First-principles data

compound & case & method & remark & C_Q (e²qQ/h) of ⁷¹Ga [MHz] \\
\hline
low-density a-InGaZnO4 model with ρ = 5.24 g·cm⁻³ & Ga atom (bonded to 4 O; 2.53 Å from the defect) at an O vacancy holding one H (charge -1; as H on metal; the missing O was bonded to 2 Ga and 1 Zn; nearest metals Ga at 1.4 Å, Ga at 1.4 Å, Zn at 1.9 Å, Ga at 3.8 Å and In at 3.8 Å) & LAK on r2SCAN geometries & such values missed their lab check; a learned potential made the glass; metals trap two of the electrons, and in HSE06 such forms are almost never as stable as charge +1 & -15.6 \\